isolated Pb atom on defective free-standing ML 1T-ZrS$_{2}$ (one V_S, upper S sublayer), at the saddle point for penetration through the sheet | r2SCAN+rVV10 | E$_{def}$ of the sheet: 4.28 eV
Zn_3 on clean Si(100)-p(2×2) with buckled dimers, non-reacted adsorption configuration | rev-vdW-DF2 (remark: the same calculation in r2SCAN+rVV10 missed its lab check; may include a change of the surface itself) | energy of the heaped or upright form relative to the flat-lying form: 0.15 eV
initially clean Ir(100) after adsorption of 0.9 N atoms per nm², reaction NH3(g) → N(surface) + 3/2 H2(g), surface unit cell of 1.18 nm² | rev-vdW-DF2//r2SCAN+rVV10 (remark: r2SCAN+rVV10 missed its lab check) | mean ΔE$_{rxn}$ from zero up to this coverage: 0.64 eV
α-Al$_{2}$O$_{3}$, point defect W$_{\mathrm{i}}$, charge +2, spin 1, about S6 symmetry, nucleus: O with 4 Al at 1.89 to 2.17 Å and 1 W at 2.08 Å, 2.08 Å from the atom with the most spin, mean of 6 alike | DFT-HSE06 | smallest-magnitude principal value of the ¹⁷O hyperfine tensor: 0.04 MHz | oxygen-17 hyperfine interaction tensor eigenvalue with the middle absolute value: -4.68 MHz | largest-magnitude principal value of the ¹⁷O hyperfine tensor: 5.73 MHz | core contribution to the ¹⁷O Fermi contact term: 2.46 MHz